| Crystal | System | Theory | Remark | Mean bond length in cation layer 1 (counted from the polarization's positive face) [Å] | Mean bond length in cation layer 2 (counted from the polarization's positive face) [Å] | Mean bond length in cation layer 3 (counted from the polarization's positive face) [Å] | Mean bond length in cation layer 4 (counted from the polarization's positive face) [Å] | Mean bond length in cation layer 5 (counted from the polarization's positive face) [Å] | Mean bond length in cation layer 6 (counted from the polarization's positive face) [Å] |
|---|---|---|---|---|---|---|---|---|---|
| a free-standing (101) film of 8 cation layers cut from polar orthorhombic (Pca21) ZrO2 | polar axis c, with 3 × (O replaced by NH) on each face per 37 Å² cell | r²SCAN+rVV10 | not checked against measurements; it may have no barrier to the lower form; only metastable | 2.093 | 2.139 | 2.145 | 2.125 | 2.118 | 2.152 |